First-principles data

CH3CH(CH3)NCHCHNC(CH)CH3(ads) → CH3CH(CH3)NCCHNC(CH)CH3(ads) + H(ads) on CoAl(110) with mixed Al/Co termination by optB88-vdW//rev-vdW-DF2 (remark: not checked against measurements; the program warned about an electronic state) => energy change of the surface reaction, each species adsorbed on its own -0.42 eV
Pca2_1 ZrO2 (100) slab in vacuum (6 cation layers), c as the polar axis, biaxial strain of -3%, no adsorbates by r²SCAN+rVV10 (remark: not checked against measurements; the k-mesh can miss a band edge) => electron affinity E_vac − E_C (bulk E_C, avg. of both faces) 3.63 eV
gaseous TiCp(OH), name: (cyclopentadienyl)(hydroxo)titanium by r²SCAN-D4//ωB97X-D3(BJ) (remark: not checked against measurements) => vertical ionization potential 6.21 eV, adiabatic ionisation potential (AIP) 6.10 eV
reaction AlF2(NH2)⁺(g) → AlF(NH2)(g) + F⁺(g) by ωB97M-V//ωB97X-D3(BJ) (remark: not checked against measurements) => dissociation energy at 0 K 14.05 eV
In on As's site near the interface of Al2O3 on In-terminated InAs(001), 5.1 Å into the InAs from interface 1, the upper cation-terminated (001) face of InAs against Al2O3, at a site bonded to 4 In by DFT-HSE06 (remark: one site in one model) => total spin magnetisation in charge state -2 0.00 Bohr magnetons, nearest-neighbour distance of the In atom (In–In), q = -2 2.674 angstrom, IAO partial charge on In (charge state -2) -0.38 e
the gas-phase dissociative electron attachment e⁻ + InHEt → InH + C2H5⁻ by CCSD(T)//ωB97X-D3(BJ) (remark: not checked against measurements) => 0 K thermochemical threshold energy 1.10 eV
Rh_3 cluster on Si(110):H with each top-layer Si atom bonded to one H, most stable isomer identified, with any surface reaction by r²SCAN+rVV10 (remark: this method missed its lab check; it reacts with the surface, and a lower structure may well be missing) => binding energy per atom relative to isolated adatoms (positive = bound) 0.70 eV, formation energy per metal atom (reference: bulk metal) 0.88 eV, energy released per atom on forming the adsorbed cluster from free gas-phase atoms (positive if exothermic) 4.91 eV
Hf0.5Zr0.5O2 in the orthorhombic Pbcn structure with 6.25% Sb on the cation sublattice and 1.56% charge-compensating vacancies on the O sublattice, zero pressure, one Hf15Zr15Sb2O63 SQS by DFT-r2SCAN (remark: not checked against measurements) => shortest pseudocubic lattice parameter 4.969 angstrom, middle pseudocubic lattice parameter 5.242 angstrom, longest edge of the pseudocubic cell 5.722 angstrom
single Cl_Mo defect on a site 0.7 Å under the stepped (321) surface of Mo, Cl moves off-site on relaxation by RPBE on rescaled rev-vdW-DF2 geometries (remark: the same calculation in rev-vdW-DF2 missed its lab check on pure metals; run without spin, though it may be magnetic; metastable, as the impurity lies lower away from the site) => incorporation energy of Cl in place of Mo (Cl supplied by gaseous HCl minus ½ H2, displaced atom going to crystalline Mo) -0.36 eV, segregation energy ΔE_seg referenced to a like site 4.0 Å beneath the surface (negative values favour this site) -4.72 eV
aluminum nitride (AlN), defect pair of interstitial hydrogen and a nitrogen interstitial, charge -1, spin 1/2, about Cs symmetry, nucleus: N with 4 Al at 1.76 to 1.94 Å and 1 N at 2.00 Å, part of the defect and with the most spin by DFT-HSE06 (remark: this charge is never the stable one) => a_iso(¹⁴N) 30.6 MHz, ¹⁴N anisotropic hyperfine constant b (A∥ = a + 2b) 32.4 MHz, C_Q(¹⁴N) 3.46 MHz, nuclear quadrupole coupling asymmetry η 0.14, Voronoi spin population of the atom 0.576 electrons, l = 0 projected spin population in the atom's PAW sphere 0.019 electrons
InGaZnO4 (amorphous, low density, 5.53 g/cm³), In atom (neighbours O at 2.08, 2.10, 2.19, 2.20, 2.21 and 2.56 Å; nearest metal In at 3.26 Å), no defects, quench #5 by LAK ΔSCF on r²SCAN geometries (remark: not checked against measurements; a learned potential made the glass) => ΔE_B(In 3d) with respect to the pristine-film In average -0.42 eV
an adlayer of atomic N on Ni/Si-terminated NiSi(010) (axes b < a < c), 1.16 nm² cell by rev-vdW-DF2 (remark: the surface itself rearranges; lies above a mixture of thinner and denser layers in rev-vdW-DF2) => electron work function at a surface coverage of 14.7 nm⁻² 5.52 eV, average net Bader charge on each adsorbate at 14.7 nm^-2 -1.84 e